Calculated properties

[DFT (r2SCAN)] CoSbS (cobalt sulfoantimonide) [No. 198], point defect V_Co (q = 0), periodic cell with 24 atoms: theoretical HOMO-LUMO energy gap ΔE_HL = 0.000 eV
[PW91] In4GaAlSb6 [No. 6]: theoretical HOMO-LUMO energy gap ΔE_HL = 0.000 eV
[rev-vdW-DF2] Sn2Si3Ge5 [Cm], Sb substituting for Si (site 1 of 2), 1 in 9: theoretical HOMO-LUMO energy gap ΔE_HL = 0.000 eV
[HSE06@PBE] Ge3Si3N8 [P-6], C substituting for N (next to 3 Si), 1 in 16: theoretical HOMO-LUMO energy gap ΔE_HL = 1.861 eV, net spin magnetic moment per cell = 1 μ_B, largest on-site spin moment = 0.230 μ_B
[DFT-PBEsol] In7As4Sb3 [No. 1], point defect Si_Sb (site 1 of 2), 1-in-6 replacement: theoretical HOMO-LUMO energy gap ΔE_HL = 0.000 eV
[DFT-PBE] In2Ga5P5As2 [No. 8], point defect Ge_As (site 2 of 2), 1-in-6 replacement: theoretical HOMO-LUMO energy gap ΔE_HL = 0.000 eV
[HSE03] LiCuPO4 [No. 2], point defect N_O (site 3 of 8), 1-in-16 replacement: theoretical HOMO-LUMO energy gap ΔE_HL = 1.808 eV, net spin magnetic moment per cell = 4.999 μ_B, largest on-site spin moment = 0.776 μ_B
[PBE+D3(BJ)] chalcopyrite silver indium diselenide, point defect Ge_In, 25% Ge doping: theoretical HOMO-LUMO energy gap ΔE_HL = 0.000 eV